Computed values

[Boltzmann equation in r²SCAN] Li2CuVSe2S2 (No. 25): relative coherence contribution to the lattice thermal conductivity at room temperature (BTE, r2SCAN) = 2.17 %, r2SCAN anisotropy ratio (max/min) of the lattice thermal conductivity κL at room temperature = 4.6, r2SCAN phonon thermal conductivity κph in the direction of poorest heat conduction at room temperature = 1.91 W/m-K, mean phonon Γ/ω (r2SCAN, 300 K) = 2.6 %, BTE-calculated mean phonon thermal conductivity κph at room temperature using the r²SCAN functional = 4.29 W/m-K
[Boltzmann equation in r²SCAN] HgTaO3 (P-4n2): relative coherence contribution to the lattice thermal conductivity at room temperature (BTE, r2SCAN) = 26.95 %, ratio of largest to smallest principal lattice thermal conductivity at room temperature from the phonon Boltzmann equation at the r²SCAN level = 1.10, worst-direction phonon thermal conductivity kph at room temperature (Boltzmann transport, r2SCAN) = 1.91 W/m-K, mean phonon Γ/ω (r2SCAN, 300 K) = 2.1 %, κl,avg at room temperature (r²SCAN) = 1.98 W/m-K
[Boltzmann equation in r²SCAN] HgZn2S3 (No. 43): relative coherence contribution to the lattice thermal conductivity at room temperature (BTE, r2SCAN) = 11.22 %, ratio of largest to smallest principal lattice thermal conductivity at room temperature from the phonon Boltzmann equation at the r²SCAN level = 1.25, worst-direction phonon thermal conductivity kph at room temperature (Boltzmann transport, r2SCAN) = 1.50 W/m-K, ⟨Γ/ω⟩ (phonon BTE, r2SCAN, 300 K) = 2.18 %, BTE-calculated mean phonon thermal conductivity κph at room temperature using the r²SCAN functional = 1.69 W/m-K
[Boltzmann equation in r²SCAN] Ba2SrO3 (No. 71): relative coherence contribution to the lattice thermal conductivity at room temperature (BTE, r2SCAN) = 11.21 %, ratio of largest to smallest principal lattice thermal conductivity at room temperature from the phonon Boltzmann equation at the r²SCAN level = 1.21, r2SCAN phonon thermal conductivity κph in the direction of poorest heat conduction at room temperature = 2.50 W/m-K, ⟨Γ/ω⟩ (phonon BTE, r2SCAN, 300 K) = 7.70 %, BTE-calculated mean phonon thermal conductivity κph at room temperature using the r²SCAN functional = 2.71 W/m-K
[Boltzmann equation in r²SCAN] diamond-cubic Ge (No. 227): relative coherence contribution to the lattice thermal conductivity at room temperature (BTE, r2SCAN) = 0.51 %, ratio of largest to smallest principal lattice thermal conductivity at room temperature from the phonon Boltzmann equation at the r²SCAN level = 1.00, worst-direction phonon thermal conductivity kph at room temperature (Boltzmann transport, r2SCAN) = 62.39 W/m-K, mean phonon Γ/ω (r2SCAN, 300 K) = 0.4 %, BTE-calculated mean phonon thermal conductivity κph at room temperature using the r²SCAN functional = 62.39 W/m-K; vs measured: thermal conductivity = 60 W/(m K) (bulk)
[Boltzmann equation in r²SCAN] MgNb2O6 (No. 60): relative coherence contribution to the lattice thermal conductivity at room temperature (BTE, r2SCAN) = 10.22 %, ratio of largest to smallest principal lattice thermal conductivity at room temperature from the phonon Boltzmann equation at the r²SCAN level = 1.65, worst-direction phonon thermal conductivity kph at room temperature (Boltzmann transport, r2SCAN) = 4.95 W/m-K, ⟨Γ/ω⟩ (phonon BTE, r2SCAN, 300 K) = 1.66 %, BTE-calculated mean phonon thermal conductivity κph at room temperature using the r²SCAN functional = 6.13 W/m-K, direction-averaged κL (r2SCAN, 300 K, 20 nm grains) = 2.9 W/m-K
[Boltzmann equation in r²SCAN] Li2LuYFe2H12 (No. 156): relative coherence contribution to the lattice thermal conductivity at room temperature (BTE, r2SCAN) = 3.00 %, ratio of largest to smallest principal lattice thermal conductivity at room temperature from the phonon Boltzmann equation at the r²SCAN level = 1.33, worst-direction phonon thermal conductivity kph at room temperature (Boltzmann transport, r2SCAN) = 5.43 W/m-K, mean phonon Γ/ω (r2SCAN, 300 K) = 3.4 %, κl,avg at room temperature (r²SCAN) = 6.62 W/m-K
[Boltzmann equation in r²SCAN] Ca4LaBiTa2O12 (No. 4): relative coherence contribution to the lattice thermal conductivity at room temperature (BTE, r2SCAN) = 28.02 %, ratio of largest to smallest principal lattice thermal conductivity at room temperature from the phonon Boltzmann equation at the r²SCAN level = 1.04, worst-direction phonon thermal conductivity kph at room temperature (Boltzmann transport, r2SCAN) = 2.09 W/m-K, mean phonon Γ/ω (r2SCAN, 300 K) = 3.3 %, κl,avg at room temperature (r²SCAN) = 2.13 W/m-K
[Boltzmann equation in r²SCAN+rVV10] ZrTiS6 (No. 6): relative coherence contribution to the lattice thermal conductivity at room temperature (BTE, r2SCAN) = 2.89 %, κL,max/κL,min (r2SCAN+vdW, 300 K) = 7.8, worst-direction phonon thermal conductivity kph at room temperature (Boltzmann transport, r2SCAN) = 1.43 W/m-K, r2SCAN+vdW average phonon linewidth-to-frequency ratio at room temperature = 2.7 %, BTE-calculated mean phonon thermal conductivity κph at room temperature using the r²SCAN functional = 6.38 W/m-K
[Boltzmann equation in r²SCAN] Al2SeO6 (P-31m): relative coherence contribution to the lattice thermal conductivity at room temperature (BTE, r2SCAN) = 1.36 %, ratio of largest to smallest principal lattice thermal conductivity at room temperature from the phonon Boltzmann equation at the r²SCAN level = 1.38, worst-direction phonon thermal conductivity kph at room temperature (Boltzmann transport, r2SCAN) = 31.25 W/m-K, ⟨Γ/ω⟩ (phonon BTE, r2SCAN, 300 K) = 0.62 %, BTE-calculated mean phonon thermal conductivity κph at room temperature using the r²SCAN functional = 35.18 W/m-K, direction-averaged κL (r2SCAN, 300 K, 20 nm grains) = 12.8 W/m-K
[Boltzmann equation in r²SCAN] HfZr7O12S4 (No. 4): relative coherence contribution to the lattice thermal conductivity at room temperature (BTE, r2SCAN) = 12.40 %, ratio of largest to smallest principal lattice thermal conductivity at room temperature from the phonon Boltzmann equation at the r²SCAN level = 1.91, worst-direction phonon thermal conductivity kph at room temperature (Boltzmann transport, r2SCAN) = 4.17 W/m-K, mean phonon Γ/ω (r2SCAN, 300 K) = 1.6 %, κl,avg at room temperature (r²SCAN) = 6.42 W/m-K
[Boltzmann equation in r²SCAN+rVV10] Ca6N2Te3 (No. 167): relative coherence contribution to the lattice thermal conductivity at room temperature (BTE, r2SCAN) = 10.02 %, ratio of largest to smallest principal lattice thermal conductivity at room temperature from the phonon Boltzmann equation at the r²SCAN level = 1.53, worst-direction phonon thermal conductivity kph at room temperature (Boltzmann transport, r2SCAN) = 2.21 W/m-K, ⟨Γ/ω⟩ (phonon BTE, r2SCAN, 300 K) = 2.76 %, average lattice thermal conductivity at room temperature (r2SCAN+rVV10) = 2.6 W/m-K